Calculations on an O vacancy–H complex near the amorphous Al₂O₃/bixbyite In₂O₃(001) interface (1.9 Å into the amorphous Al2O3 from interface 1) with HSE (remark: one site in one model; one charge is only metastable; the passivant doesn't stay bonded at the defect; includes a wider rearrangement of the stack; its depth differs with its charge; this method missed its lab check) yield an ε(+3/+1) − E_VBM of bixbyite In₂O₃ of 3.75 eV.